{"formula": "amorphous SiO2 with 4.1 OH per nm²", "case": "band of the O-H stretch of hydrogen-bonded OH bonded to Si (the highest in wavenumber of 3 such; one mode per cell) at the reacting site before the step O-H* + (O)2Hf(NEtMe)2* → (O)3Hf(NEtMe)* + HNEtMe (earlier: Hf(NEtMe)4 binds at O-H and loses NEtMe as HNEtMe, then the grafted group loses NEtMe as HNEtMe to another O-H), 1.5 nm² cell", "xc": "rev-vdW-DF2", "remark": "such values missed their lab check in r2SCAN+rVV10; one small patch, and a learned potential made the glass", "ω_harm [cm⁻¹]": 3480}